{"compound": "In3Ga4Ge2", "space_group": "P-62m", "system": "(10-10) surface, 12.5 Å film", "method": "SG4", "workfunction [eV]": 3.89}
{"compound": "triclinic Zn10Ag2La", "space_group": "P-1, no. 2", "system": "V_Zn (q = 0) center (next to 2 Ag, 1 La and 11 Zn), 26-atom cell", "method": "DFT (PBEsol)", "remark": "doubtful", "density of states within about 0.4 eV of the Fermi energy [states/eV per atom]": 0.389}
{"compound": "cubic PdMoTi2", "space_group": "Fm-3m, no. 225", "system": "V_Pd (q = 0) center, 32-atom cell, from the pure elements", "method": "r2SCAN meta-GGA", "E_f [eV]": 3.58}
{"compound": "CaMgY2", "space_group": "P4mm", "system": "Cd substituting for Ca, 1 in 8", "method": "PET-OMAD-S (machine-learned potential)", "energy of substitution [eV]": -0.30}
{"compound": "tetragonal iron disilicide (FeSi2)", "space_group": "P4/mmm, no. 123", "observed": "formation enthalpy = -77.8 kJ/mol (tetragonal)", "method": "DFT-LDA", "remark": "doubtful: it includes the strain energy of another functional's geometry", "formation energy [eV per atom]": -0.56}
{"compound": "trigonal HgCd2SSe2", "space_group": "P3m1, no. 156", "system": "As_Se center (next to 1 Cd and 3 Hg), 1 in 8", "method": "HSE06 hybrid DFT", "theoretical E_gap (HOMO-LUMO) [eV]": 0.000}
{"compound": "V3C", "system": "(100)-oriented film, about 8 Å thick, with Nb for the outermost V", "method": "DFT (PBEsol)", "mean nearest-neighbour distance [Å]": 2.034, "out-of-plane distance between the outermost atoms [Å]": 6.943, "distance from a substituted site to the nearest host atom in the film [Å]": 2.040}
{"compound": "Hf3SnO8", "space_group": "C2/m", "system": "neutral Hf vacancy (site 1 of 2), 36-atom cell", "method": "HLE16", "net spin magnetic moment per cell [μB]": 4.001, "largest on-site spin moment [μB]": 0.857}
{"compound": "tetragonal AlTiZrSc", "space_group": "P4/nmm, no. 129", "system": "V_Zr (q = 0) center, 32-atom cell", "method": "HSE06 hybrid DFT", "density of states within about 0.4 eV of the Fermi energy [states/eV per atom]": 0.786}
{"compound": "orthorhombic Sn2Ti", "space_group": "Fddd, no. 70", "system": "V_Ti (q = 0) center, 36-atom cell, Ti-rich", "method": "r2SCAN+SOC", "remark": "doubtful: it includes the strain energy of another functional's geometry", "E_f [eV]": 1.79}
{"compound": "orthorhombic AlAg4Au", "space_group": "Cmmm, no. 65", "system": "(010) surface, 12.5 Å film", "method": "mBEEF", "remark": "doubtful", "workfunction [eV]": 4.33}
{"compound": "tetragonal Bi2Ba4O", "space_group": "I4mm, no. 107", "system": "(100) surface, 5.2 Å film", "method": "PBEsol+D3(BJ)", "remark": "doubtful: it includes the strain energy of another functional's geometry", "specific surface energy [J/m^2]": 0.74}
{"compound": "tetragonal Pd2Te", "space_group": "I4/mmm, no. 139", "system": "(001) surface, 4.1 Å film", "method": "r2SCAN+rVV10", "workfunction [eV]": 4.25}
{"compound": "stannite-type CZTSe", "system": "Pd_Cu center, 1 in 8", "method": "DFT-LDA", "remark": "doubtful: it includes the strain energy of another functional's geometry", "energy of substitution [eV]": 0.56}
{"compound": "Ca5SbP2", "space_group": "Fmmm", "system": "C substituting for P, 1 in 8", "method": "HSE06 hybrid DFT", "density of states within about 0.4 eV of the Fermi energy [states/eV per atom]": 0.236}
{"compound": "BaIrAs2", "space_group": "Cmcm", "method": "HSE06 hybrid DFT", "remark": "doubtful: it includes the strain energy of another functional's geometry", "formation energy [eV per atom]": -0.83}
{"compound": "tetragonal ordered Ga0.2Al0.8N", "space_group": "I-4, no. 82", "method": "DFT (PBEsol)", "min. optical phonon freq. at Γ (imag. as negative) [1/cm]": 245.7}
{"compound": "HfZrTiPtS8", "space_group": "P2/m", "method": "HSE06+D3", "mass density [g cm⁻³]": 5.055, "mean nearest-neighbour distance [Å]": 2.460, "cell length a [Å]": 6.119, "unit-cell parameter b [Å]": 3.551, "lattice constant c [Å]": 11.63, "conventional unit cell angle β [°]": 90.23}
{"compound": "tetragonal PtRuW2", "space_group": "I4/mmm, no. 139", "system": "(100) surface, 3.9 Å film", "method": "r2SCAN+SOC", "density of states within about 0.2 eV of the Fermi energy [states/eV per atom]": 0.800}
{"compound": "cubic strontium titanate", "system": "Mo_Ti center, 1 in 8", "observed": "undoped SrTiO3 (cubic perovskite, Pm-3m): band gap = 3.1 eV", "method": "DD-r2SCANH", "theoretical max. energy gap near EF [eV]": 1.791, "theoretical E_gap (HOMO-LUMO) [eV]": 0.000}
{"compound": "trigonal MoTiS3Te", "space_group": "P3m1, no. 156", "system": "Bi_Mo center (next to 6 S), 1 in 6", "method": "rev-vdW-DF2", "energy of substitution [eV]": 3.70}
{"compound": "monoclinic BaLi2SiSTeSe2", "space_group": "Cm, no. 8", "method": "DFT (PBEsol)", "bulk modulus K [GPa]": 35}
{"compound": "orthorhombic Co3Fe2Mn", "space_group": "Cmmm, no. 65", "method": "HSE06 hybrid DFT", "remark": "doubtful: it includes the strain energy of another functional's geometry", "formation energy [eV per atom]": -0.08}
{"compound": "rhombohedral CrRbC2O6", "space_group": "R-3, no. 148", "method": "GW (G₀W₀@HSE06)", "theoretical max. energy gap near EF [eV]": 6.427, "theoretical E_gap (HOMO-LUMO) [eV]": 6.427}